DFT results

When Ti2AlC (R-3m) is calculated with GGA-PBEsol, the formation energy is -0.72 eV per atom.
We ran vdW-DF-C09 on SiO2 (I-4) (remark: doubtful: it includes the strain energy of another functional's geometry) and found that its formation energy is -2.70 eV per atom. Measurements on SiO2 (alpha quartz, P3121) find a formation enthalpy of -910.94 kJ/mol.
When Ta₂W₃CN₄ (P6̄m2) is calculated with HSE (remark: doubtful: it includes the strain energy of another functional's geometry), the formation energy is -0.40 eV per atom.
When LiHfPtTl (F4̄3m) is calculated with LAK, the formation energy is -0.44 eV per atom.
We ran PET-OMAD-S+D3(BJ) (machine-learned potential) on TaTe₂H (R3m) and found that its formation energy is -0.43 eV per atom.
We ran TM on RbZnP (P63/mmc) and found that its formation energy is -0.38 eV per atom.
We ran GGA-PBEsol on In4N3P (Pm) and found that its formation energy is 0.06 eV per atom.
We ran r²SCAN+rVV10 on YAlSi₂O₇ (C2) and found that its formation energy is -3.36 eV per atom.
When AuNi3 (Pm-3m) is calculated with RPA@PBEsol (remark: doubtful: it includes the strain energy of another functional's geometry), the formation energy is 0.05 eV per atom.
We ran GGA-PBEsol on ordered Cd₀.₅Hg₀.₂₅Zn₀.₂₅Se (Amm2) and found that its formation energy is -0.48 eV per atom.
When YWB₄ (P6/mmm) is calculated with HSE (remark: doubtful: it includes the strain energy of another functional's geometry), the formation energy is -0.48 eV per atom.
When Al₂Si₂SO₅ (Cm) is calculated with GGA-PBEsol, the formation energy is -2.38 eV per atom.
We ran PET-OMAD-S (machine-learned potential) on ScHfN (P3m1) and found that its formation energy is -1.41 eV per atom.
When InGa2AlSb3As (P1) is calculated with AM05 (remark: doubtful: it includes the strain energy of another functional's geometry), the formation energy is -0.14 eV per atom.
When ordered Mg₀.₄Zn₀.₆S₀.₆Te₀.₄ (R3m) is calculated with PET-OMAD-S (machine-learned potential), the formation energy is -0.77 eV per atom.
When Ba₂In₃Ge (R3̄m) is calculated with GGA-PBEsol, the formation energy is -0.49 eV per atom.